Task: estimate the DFT (r2SCAN) result for monoclinic Ge2NiPd (P21/m).
Answer: shear modulus μ 56 GPa and Young's modulus E 149 GPa

Task: estimate the DFT (r2SCAN) result for rhombohedral Co3Fe4 (R-3m).
Answer: shear modulus μ 107 GPa and Young's modulus E 271 GPa